First-principles data

* B4 Rh1 Y1 [I4/mmm, no. 139]: DFT-r2SCAN bulk resistivity times mean free path along the axis where the product is largest 54.6 ×10⁻¹⁶ Ω m²
* Rb3 S6 Sn2 U1 [C2/m, no. 12], 119Sn Mössbauer spectrum: r2SCAN+rVV10 Sn isomer shift relative to CaSnO<sub>3</sub> or SnO<sub>2</sub> 3.88 mm/s, quadrupole splitting ΔE<sub>Q</sub> of Sn 0.06 mm/s, principal component of the electric field gradient at the tin site -0.65 ×10²¹ V/m², asymmetry parameter η of the Sn EFG tensor 0.71
* C19H13N [C2/c]: DFT-HSE06 calculated smallest direct gap 2.59 eV, bandgap calculated with spin–orbit coupling (SOC) 2.59 eV
* Ni2(SeO3)F2 [Pnma]: r2SCAN+U energy above the convex hull 0.0 meV/atom, D<sub>calc</sub> 5.03 g/cm^3
* Cu2HfTe2Se [C2/m]: DFT-r2SCAN elastic constant C<sub>44</sub> 21.2 GPa, elastic constant C<sub>55</sub> 19.2 GPa, elastic constant C<sub>66</sub> 25.3 GPa, elastic constant C<sub>15</sub> 13.1 GPa, elastic constant C<sub>25</sub> 4.2 GPa, elastic constant C<sub>35</sub> 2.5 GPa
* Ca1 Ga2 Pd1 Rh1 [I-4m2, no. 119]: DFT-r2SCAN principal component of the electric field gradient at the palladium site 4.48 ×10²¹ V/m², asymmetry parameter η of the Pd EFG tensor 0.00, magnitude of the Pd quadrupole coupling constant 71.6 MHz, highest Pd NQR frequency 21.5 MHz, principal component of the electric field gradient at the gallium site 1.91 ×10²¹ V/m², asymmetry parameter η of the Ga EFG tensor 0.99
* NbCoPd [Cmcm]: DFT-r2SCAN K<sub>0</sub> 193 GPa
* Ni2 Zn13 [P-1, no. 2]: DFT-r2SCAN number of electrons in occupied 3d states per Ni atom 9.1, mean energy of the filled nickel 3d states measured from the Fermi level -1.76 eV, number of electrons in occupied 3d states per Zn atom 10, mean energy of the filled zinc 3d states measured from the Fermi level -7.76 eV
* La1 Pd1 Si1 [P2<sub>1</sub>/c, no. 14]: DFT-r2SCAN number of electrons in occupied 5d states per La atom 2.1, mean energy of the filled lanthanum 5d states measured from the Fermi level -2.50 eV, number of electrons in occupied 4f states per La atom 0.2, mean energy of the filled lanthanum 4f states measured from the Fermi level -1.95 eV, number of electrons in occupied 4d states per Pd atom 9.2, mean energy of the filled palladium 4d states measured from the Fermi level -3.62 eV
* CsSmMnSe3 [Cmcm]: r2SCAN+rVV10 average Bader volume per Cs atom 38.2 Å^3, average Bader volume per Sm atom 18.4 Å^3, average Bader volume per Mn atom 14.5 Å^3, average Bader volume per Se atom 38.4 Å^3
* Ca1 I1 Ni1 O6 [P312, no. 149]: DFT-r2SCAN N<sub>V</sub> (300 K) 1.8e+20 per cm³, ΔE to next VB (same spin) 0.12 eV, energy separation between the spin-up and spin-down valence-band maxima 0.77 eV
* Cu1 Li5 O2 S1 [P4/mmm, no. 123]: DFT-r2SCAN in-plane (ab) hole effective mass 3.3 m₀, effective mass of holes in the c direction 1.2 m₀
* Cl2 H2 Th1 [R-3m, no. 166]: DFT-r2SCAN r2SCAN gap without SOC 3.39 eV
* Au1 La4 Ru1 [C2/c, no. 15]: DFT-r2SCAN mean atomic volume 29.9 Å3/atom
* Ir3 Mg1 Sb4 Sr2 [P-4m2, no. 115]: DFT-r2SCAN D<sub>calc</sub> 9.07 g/cm^3
* F4 Fe1 Rb2 [I4/mmm, no. 139]: r2SCAN+U shifted to the HSE06 gap direct absorption edge (α = 1 μm⁻¹) 6.09 eV, calculated offset of the absorption onset above the band gap 2.49 eV, direct absorption edge (α = 10 μm⁻¹) 6.67 eV, α<sub>dir</sub>(589 nm) 0.00 per μm, photovoltaic efficiency limit of a 0.5 μm film from direct optical transitions 0.0 %
* Hf1 Mo2 Nb3 [P4/mmm, no. 123]: DFT-r2SCAN reflectance at 450 nm 57 %, reflectance at 550 nm 63 %, reflectance at 633 nm 64 %, reflectance at 650 nm 64 %
* thallium cobaltinitrite [Fm-3, no. 202]: r2SCAN+U average Bader volume per Tl atom 28.2 Å^3, average Bader volume per Co atom 7.9 Å^3, average Bader volume per N atom 6.8 Å^3, average Bader volume per O atom 14.5 Å^3
* Ni1 Pd1 Te3 [Pm, no. 6]: DFT-r2SCAN enthalpy of formation -0.20 eV/atom
* Br2 Cd1 I2 Pb1 [C2/m, no. 12]: r2SCAN+SOC valence-band spin-splitting energy 0.00 meV, valence-band linear Rashba/Dresselhaus spin-splitting coefficient 0.00 eV Å, spin splitting Δ<sub>CB</sub> 0.00 meV, conduction band spin splitting parameter α<sub>c</sub> 0.00 eV Å
* Al3 Co2 Pd1 Zr3 [P-62m, no. 189]: DFT-r2SCAN elastic constant C<sub>11</sub> 223 GPa, elastic constant C<sub>12</sub> 78.3 GPa, elastic constant C<sub>13</sub> 123 GPa, elastic constant C<sub>33</sub> 166 GPa, elastic constant C<sub>44</sub> 99.1 GPa
* Ru1 Ta1 V2 [F-43m, no. 216]: DFT-r2SCAN net magnetization 0.18 μB/atom
* Cl1 Ga1 Po1 [Pnnm, no. 58]: r2SCAN+rVV10 shortest Ga–Cl distance 2.22 angstrom, shortest Ga–Po distance 2.72 angstrom
* Ba1 Pd8 Sr3 [R3m, no. 160]: DFT-r2SCAN reflectance at 450 nm 44 %, reflectance at 550 nm 59 %, reflectance at 633 nm 53 %, reflectance at 650 nm 52 %